DFT results

InRbO2 (R-3m, no. 166), temperature: 300, carriers: electrons, doping: 19 by DFT (r2SCAN) → effective PO phonon energy ħω_PO 53 meV, AMSET input longitudinal modulus 167 GPa